DFT results

| formula | case | theory | C_Q(⁶⁹Ga) [MHz] | asymmetry parameter of the electric-field-gradient (EFG) tensor | net unpaired spin inside the atomic Voronoi polyhedron [electrons] | s-orbital spin population in the atom's PAW sphere [electrons] | p contribution to the site's PAW-sphere spin magnetisation [electrons] | atomic d spin population ρ_d (PAW sphere) [electrons] |
|---|---|---|---|---|---|---|---|---|
| wurtzite GaN | complex of a fluorine interstitial defect and a substitutional zinc impurity at the gallium site, charge -1, spin 1/2, about Cs symmetry, nucleus: Ga with 4 N at 1.95 to 1.96 Å, 2.68 Å from the atom with the most spin | HSE06 | 5.28 | 0.69 | -0.001 | -0.002 | -0.004 | 0.002 |